Q: What does SevenNet-0 (machine-learned potential) give for Ni4CoAl5 (space group P4/mmm)?
A: The lowest optical phonon at the zone centre (negative if imaginary) is 73.89 cm⁻¹.

Task: estimate the Tersoff (force field) result for ordered Si$_{0.5}$Ge$_{0.5}$ (space group #187).
Answer: lowest optical phonon at the zone centre (negative if imaginary) 84.63 cm⁻¹

Q: What does hybrid DFT (HSE06) give for Ag$_{2}$Au$_{7}$ (space group #162)?
A: The lowest optical phonon at the zone centre (negative if imaginary) is 46.25 cm⁻¹.

Task: estimate the r²SCAN+D3(BJ) result for C$_{2}$Cl$_{4}$N$_{3}$P (space group #63) (at 6 GPa).
Answer: lowest optical phonon at the zone centre (negative if imaginary) 43.67 cm⁻¹

Task: estimate the MACE-MPA-0 (machine-learned potential) result for Al$_{2}$Rh$_{2}$Si (space group #164).
Answer: lowest optical phonon at the zone centre (negative if imaginary) 158.4 cm⁻¹

Task: estimate the rigid-ion Morse (force field) result for Zn$_{5}$Mg$_{2}$O$_{7}$ (space group #44) (Imm2 order with 29% unlike pairs).
Answer: lowest optical phonon at the zone centre (negative if imaginary) 51.86 cm⁻¹

Task: estimate the PET-OMat-S (machine-learned potential) result for HoTeH (space group #187) (remark: not the ground state).
Answer: lowest optical phonon at the zone centre (negative if imaginary) 138.5 cm⁻¹

Task: estimate the MACE-MPA-0 (machine-learned potential) result for In$_{3}$LuSr$_{2}$O$_{8}$ (space group #166).
Answer: lowest optical phonon at the zone centre (negative if imaginary) 83.73 cm⁻¹

Task: estimate the SevenNet-0 (machine-learned potential) result for ZrTa2Al4 (space group I4/mmm).
Answer: lowest optical phonon at the zone centre (negative if imaginary) 26.93 cm⁻¹

Q: What does MACE-MPA-0 (machine-learned potential) give for RhCo3Ni2Ga6 (space group I4/mmm)?
A: The lowest optical phonon at the zone centre (negative if imaginary) is 94.11 cm⁻¹.

Q: What does PET-OMat-S (machine-learned potential) give for GaZnNi$_{4}$N$_{2}$ (space group #187)?
A: The lowest optical phonon at the zone centre (negative if imaginary) is 69.50 cm⁻¹.

Q: What does r²SCAN+D3(BJ) give for C$_{3}$H$_{5}$AuClN (space group #11) (at 0.5 GPa)?
A: The lowest optical phonon at the zone centre (negative if imaginary) is 32.86 cm⁻¹.

Q: What does MACE-MPA-0 (machine-learned potential) give for Sn$_{2}$HgCdS$_{4}$ (space group #121)?
A: The lowest optical phonon at the zone centre (negative if imaginary) is 28.50 cm⁻¹.

Task: estimate the PET-OMAD-S (machine-learned potential) result for SnHf$_{5}$N$_{8}$ (space group #216).
Answer: lowest optical phonon at the zone centre (negative if imaginary) 70.26 cm⁻¹

Q: What does PET-OMAD-S (machine-learned potential) give for TiSn3S6Se2 (space group R-3m)?
A: The lowest optical phonon at the zone centre (negative if imaginary) is 49.99 cm⁻¹.

Task: estimate the AM05+U result for YAuTe2 (space group P-3m1).
Answer: lowest optical phonon at the zone centre (negative if imaginary) 37.52 cm⁻¹

Q: What does PET-MAD-S 1.6 (machine-learned potential) give for ordered Mo$_{0.5}$W$_{0.5}$O$_{3}$ (space group #99) (-3% biaxial strain in the (001) plane)?
A: The lowest optical phonon at the zone centre (negative if imaginary) is -160.3 cm⁻¹.

Q: What does DFT-PBEsol give for V$_{3}$Zr (space group #129)?
A: The lowest optical phonon at the zone centre (negative if imaginary) is 38.79 cm⁻¹.

Task: estimate the PET-OMat-S (machine-learned potential) result for FeCaPbN$_{2}$ (space group #12).
Answer: lowest optical phonon at the zone centre (negative if imaginary) 50.86 cm⁻¹

Q: What does hybrid DFT (HSE06) give for V3MoN2 (space group P3m1)?
A: The lowest optical phonon at the zone centre (negative if imaginary) is 61.04 cm⁻¹.

Task: estimate the HSE06+D3 result for CCl$_{3}$F$_{3}$Si (space group #12) (at 3 GPa).
Answer: lowest optical phonon at the zone centre (negative if imaginary) 24.00 cm⁻¹

Q: What does PET-MAD-S 1.6+D3(BJ) (machine-learned potential) give for urea phase IV (CH$_{4}$N$_{2}$O)?
A: The lowest optical phonon at the zone centre (negative if imaginary) is 95.09 cm⁻¹.

Q: What does PET-OMAD-S (machine-learned potential) give for SnZn$_{3}$Se$_{2}$Te$_{2}$ (space group #123)?
A: The lowest optical phonon at the zone centre (negative if imaginary) is -95.62 cm⁻¹.

Task: estimate the rVV10 result for C$_{16}$H$_{20}$S$_{2}$ (space group #2) (remark: doubtful: the cell isn't fully relaxed).
Answer: lowest optical phonon at the zone centre (negative if imaginary) 50.75 cm⁻¹